Q: What does HSE06 give for fluorine substituting for oxygen in amorphous InGaZnO4 (where the host O atom was bonded to Zn at 1.92, 1.95 and 2.22 Å and to In at 2.09 Å) (remark: a learned potential made the glass; not checked against measurements; one site in one model)?
A: The energy of the oxygen vacancy filling reaction with half a molecule of F2 (defect charge 0 unfilled and +1 filled, Fermi level at the conduction band minimum, negative if favoured) is -4.40 eV and the energy of the oxygen vacancy filling reaction with half a molecule of F2 (defect charge +2 unfilled and +1 filled, Fermi level at the conduction band minimum, negative if favoured) is -4.81 eV.